DFT results

At the HSE06 level, Ba2Cd in C2/m shows a density of states within about 0.4 eV of the Fermi level of 0.879 states/eV per atom and a highest zone-centre vibration of the computed cell of 84.39 cm⁻¹.
At the PBEsol level, Sr2Ni4Si3Ge in Amm2 shows a density of states within about 0.4 eV of the Fermi level of 0.629 states/eV per atom, a highest zone-centre vibration of the computed cell of 352.4 cm⁻¹ and an energy of mixing from SrNi2Si2 and SrNi2Ge2 in the I4/mmm structure of -1.336 meV/atom.
At the PBEsol level, Ca₂PtAu₅Al₄ in Cmmm, orthorhombic (remark: doubtful) shows a density of states within about 0.4 eV of the Fermi level of 0.418 states/eV per atom.
At the LDA (VWN) level, Y6BiO12 in R-3 (-2.4% uniaxial strain along [0001]) shows a density of states within about 0.4 eV of the Fermi level of 0.574 states/eV per atom.